Computed values

Formula  Symmetry  Method  Remark  Formation enthalpy [eV per atom]
SrMgSeTe  R3m  PBEsol+D3(BJ)  doubtful: it includes the strain energy of another functional's geometry  -1.43